DFT results

[r2SCAN+rVV10] LiY(CN2)2 (Pbcn): net spin moment = 0.00 μB/atom
[r2SCAN meta-GGA] Al3Zn (Pm-3m): net spin moment = 0.00 μB/atom
[r2SCAN meta-GGA] Be4BPS4 (Pmn21): net spin moment = 0.00 μB/atom
[r2SCAN meta-GGA] PbO2 (Pa-3): net spin moment = 0.00 μB/atom
[r2SCAN meta-GGA] W4B3 (C2/m): net spin moment = 0.00 μB/atom
[r2SCAN meta-GGA] NaHoTi2O6 (P21/m) (remark: 4f moments left out): net spin moment = 0.00 μB/atom
[r2SCAN meta-GGA] Mg6SeS5 (C2/m): net spin moment = 0.00 μB/atom
[r2SCAN meta-GGA] AgZrHfH3 (P4/nmm): net spin moment = 0.00 μB/atom
[DFT-LDA] Zr12Si8SeS3 (P-1): net spin moment = 0.00 μB/atom
[r2SCAN meta-GGA] CrTm2O6 (C2/c) (remark: 4f moments left out): net spin moment = 0.00 μB/atom
[r2SCAN meta-GGA] Hf2In2C (R-3m): net spin moment = 0.00 μB/atom
[r2SCAN meta-GGA] AlZrHfSc (Pmmm): net spin moment = 0.00 μB/atom
[r2SCAN meta-GGA] Ga35ZnN36 (P3m1): net spin moment = 0.00 μB/atom
[r2SCAN meta-GGA] Y2CaO2 (I4/mmm): net spin moment = 0.00 μB/atom
[r2SCAN meta-GGA] Tc4NbTi3 (I4/mmm): net spin moment = 0.00 μB/atom
[r2SCAN+rVV10] KSiTe2 (P-421c): net spin moment = 0.00 μB/atom
[HSE06 hybrid DFT] HfMo2O8 (C222): net spin moment = 0.00 μB/atom
[r2SCAN+U+rVV10] NiCuF6 (R-3): net spin moment = 0.12 μB/atom
[r2SCAN meta-GGA] tetragonal scheelite BiVO4 (I41/a): net spin moment = 0.00 μB/atom
[r2SCAN meta-GGA] Rb4BaCaH8 (Pmna): net spin moment = 0.00 μB/atom
[r2SCAN meta-GGA] Al20Ga6NiNa2O41 (Cm): net spin moment = 0.00 μB/atom
[r2SCAN meta-GGA] TiAu (P4/mmm): net spin moment = 0.00 μB/atom
[DFT-LDA] Ga2NiCoTh (P4/nmm): net spin moment = 0.00 μB/atom
[r2SCAN meta-GGA] Al3Ir2Co (P4/mmm) (remark: the magnetic order is undecided): net spin moment = 0.00 μB/atom